{"formula": "gaseous BiH2Br", "xc": "PBE0-D3(BJ)", "Bi-L bond length (L bound through H) [angstrom]": 1.790, "Bi-L bond length (L bound through Br) [angstrom]": 2.599, "IAO atomic charge at the Bi center [e]": 0.55, "Bader partial charge on the Bi centre [e]": 1.03}